According to GFN1-xTB (tight binding), NbS8W3 (P-6m2, No. 187) has a density of states within about 0.4 eV of the Fermi energy of 0.263 states/eV per atom, a G_Hill of 27.70 GPa, a polycrystalline Young's modulus (Hill) of 72.06 GPa, an elastic stiffness constant C11 of 179.9 GPa, an elastic stiffness constant C12 of 41.00 GPa and an elastic stiffness constant C13 of 14.64 GPa.